DFT results

At the OFR2 level, NaInS2 (I-42d) shows a calculated band gap of 2.12 eV. Experiment gives NaInS2 (R-3m) a band gap of 2.3 eV.
At the hybrid DFT (HSE06) level, dolomite-type MgCdC2O6 (R-3) (-4.5% uniaxial strain along [11-20], other dimensions held) shows a calculated band gap of 5.89 eV.